{"compound": "Sr3Rh4Pb13", "space_group": "Pm-3n", "method": "r2SCAN meta-GGA", "shear modulus [GPa]": 25, "Young's modulus [GPa]": 67}